Calculated properties

ωB97X-D3(BJ) gives the RC for the gas-phase protolysis CrO$_2$Cl$_2$ + HN(CH$_3$)$_2$ → CrO$_2$(N(CH$_3$)$_2$)Cl + HCl (singlet) a ΔS(298 K, 1 bar) relative to separated reactants of -173.7 J/(mol K) and a Hirshfeld fragment charge (first reactant) of -0.30 e.
ωB97X-D3(BJ) gives the reactant complex of the gas-phase insertion ScCp2Cl + SiH2 → Sc(SiH2Cl)Cp2 (singlet) a ΔS(298 K, 1 bar) relative to separated reactants of -162.1 J/(mol K), a C···Si separation in the additional bonding contact between the reactants of 2.04 angstrom, a Mayer bond index of the additional C–Si bond joining the two reactants of 0.73 and a Hirshfeld fragment charge (first reactant) of 0.08 e.
ωB97X-D3(BJ) predicts that the MoBr4···(CH3)2NNH2 reactant complex on the gas-phase protonolysis pathway to Mo(CH3N(CH3)NH)Br3 + HBr (triplet state) has a ΔS(298 K, 1 bar) relative to separated reactants of -178.0 J/(mol K), a Hirshfeld fragment charge (first reactant) of -0.47 e and a fragment spin population of reactant 1 of 1.96.
ωB97X-D3(BJ) gives the reactant complex of the gas-phase ligand exchange Ti(N(CH3)2)2Cl2 + Zn(C2H5)2 → Ti(N(CH3)2)2(C2H5)Cl + Zn(C2H5)Cl (singlet) a ΔS(298 K, 1 bar) relative to separated reactants of -201.8 J/(mol K) and a Hirshfeld fragment charge (first reactant) of 0.14 e.
ωB97X-D3(BJ) gives the reactant complex of the gas-phase ligand exchange SiH3OCH3 + BH3 → SiH4 + BH2OCH3 (singlet) a ΔS(298 K, 1 bar) relative to separated reactants of -144.9 J/(mol K) and a Hirshfeld fragment charge (first reactant) of 0.31 e.
ωB97X-D3(BJ) gives the encounter complex in the gas-phase protolytic reaction of WBr5 with CH3CH2OH yielding W(CH3CH2O)Br4 and HBr (doublet state) a ΔS(298 K, 1 bar) relative to separated reactants of -168.4 J/(mol K), a Hirshfeld fragment charge (first reactant) of -0.23 e and a fragment spin population of reactant 1 of 1.00.
ωB97X-D3(BJ) gives the reactant complex of the gas-phase protolysis Ir(acac)3 + CH3OH → Ir(CH3O)(acac)2 + Hacac (singlet; Hacac: acetylacetone (enol), acac: acetylacetonate) a ΔS(298 K, 1 bar) relative to separated reactants of -140.5 J/(mol K) and a Hirshfeld fragment charge (first reactant) of 0.08 e.
ωB97X-D3(BJ) gives the reactant complex of the gas-phase protolysis IrF6 + H2O2 → Ir(OOH)F5 + HF (quartet) a ΔS(298 K, 1 bar) relative to separated reactants of -141.6 J/(mol K), a F···H separation in the additional bonding contact between the reactants of 1.29 angstrom, a Mayer bond index of the additional F–H bond joining the two reactants of 0.30, a Hirshfeld fragment charge (first reactant) of -0.36 e and a fragment spin population of reactant 1 of 2.00.